Si vacancy near the interface of HfO2/SiO2 on (110)-oriented Si, 4.4 Å into the Si from interface 4, the lower (110) face of Si against SiO2, at a site bonded to 4 Si, Fermi level at the VBM of Si, against Si | r2SCAN meta-GGA (remark: one site in one model; not checked against measurements) | E_form(q = +1) 3.82 eV | E_form(q = -1) 4.24 eV | E_form(q = -2) 5.07 eV
HfH(cyclo[CCHCHCHCH])Cp adsorbed on Hf/N-terminated HfN(100) | rev-vdW-DF2 (remark: this method missed its lab check) | formation energy with Hf(s), CH4(g) and H2(g) as reference states 7.65 eV
SiH3 adsorbed on Ir(211) precovered with 1.6 acac per nm², 1.82 nm² cell, acac: acetylacetonate | rev-vdW-DF2 (remark: this method missed its lab check on clean surfaces; a bond is so stretched that an adsorbate may be little more than its pieces; the layer rearranges into a higher form than its reference, and a lower one may exist; an adsorbed state may be short-lived; the layer has a lower arrangement that the search missed; the search may have missed a lower arrangement of the layer) | reaction energy of formation from gaseous SiH4 and gaseous H2 -2.12 eV
Cu(CH3) adsorbate on Al/Cu-terminated η2-CuAl(001) slab (axes b < c < a) | r²SCAN+rVV10//rev-vdW-DF2 (remark: the same calculation in rev-vdW-DF2 missed its lab check) | formation energy with Cu(s), CH4(g) and H2(g) as reference states 0.56 eV
Rh(CH2CHCHCH2)Cp adsorbed on Rh(111) precovered with 7.6 CO per nm², 1.57 nm² cell | RPBE//rev-vdW-DF2 (remark: the same calculation in rev-vdW-DF2 missed its lab check on clean surfaces) | formation energy (against Rh(CH2CHCHCH2)Cp(g)) 1.17 eV | E_ads − E_ads(clean surface), positive if weaker 1.74 eV
SiHF adsorbed on the Co/Si-terminated CoSi2(110) surface | r²SCAN+rVV10//rev-vdW-DF2 (remark: the same calculation in rev-vdW-DF2 missed its lab check) | energy of formation from HF(g), SiH4(g) and H2(g) -1.99 eV
Al(N(CH3)2)Cl adsorbed on Al-terminated NiAl(100) | rev-vdW-DF2 (remark: this method missed its lab check) | formation energy referenced to solid Al and gas-phase CH4, NH3, HCl and H2 -1.73 eV
interstitial H near the interface of SiO2 on Si0.5Ge0.5(001) strained to Si, 1.1 Å into the amorphous SiO2 from interface 2, bonded to 1 O at charge +1, bonded to 1 Si at charge -1, Fermi level at the VBM of Si0.5Ge0.5, against H2 molecules | HISS (remark: one site in one model; its rebonding leaves an atom further out short of a bond; not checked against measurements) | E_form(q = 0) 1.20 eV
SiH3SiH2 adsorbed on Br-precovered Mo(321) with 6.3 Br atoms per nm², surface cell area 1.11 nm² | RPBE//rev-vdW-DF2 (remark: the same calculation in rev-vdW-DF2 missed its lab check on clean surfaces; the layer rearranges into a higher form than its reference, and a lower one may exist) | reaction energy of formation from gaseous SiH4 and gaseous H2 -0.13 eV
Al_Hf near the a-HfO2/a-Al2O3 interface, 1.1 Å into the amorphous HfO2 from interface 2, at a site bonded to 6 O, Fermi level at the VBM of amorphous HfO2, against fcc Al and hcp Hf | HSE06 hybrid DFT (remark: one site in one model; includes a wider rearrangement of the stack; not converged with the cell's size; a hybrid's energy for a metal is a doubtful reference; not checked against measurements) | E_form(q = +1) 2.63 eV
interstitial H near the interfaces of the Hf0.5Zr0.5O2/SiO2 stack on Si(001), 1.3 Å into the amorphous SiO2 from interface 1, the upper (001) face of Si against SiO2, bonded to 1 Si at charge +1, bonded to 1 Si at charge -1, Fermi level at the VBM of Si, against H2 molecules | HSE06 hybrid DFT (remark: one site in one model; its rebonding leaves an atom further out short of a bond; not converged with the cell's size; not checked against measurements) | E_form(q = +1) 0.86 eV
atomic O adsorbed on Ru/Si-terminated CsCl-type RuSi(110) precovered with 10.3 O per nm², surface cell area 0.97 nm² | r²SCAN+rVV10//rev-vdW-DF2 (remark: the same calculation in rev-vdW-DF2 missed its lab check on clean surfaces; the surface itself rearranges; the layer rearranges into a lower form than its reference; may include a further rebuilding of the surface) | reaction energy of formation from gaseous H2O and gaseous H2 -0.62 eV | E_ads − E_ads(clean surface), positive if weaker -0.32 eV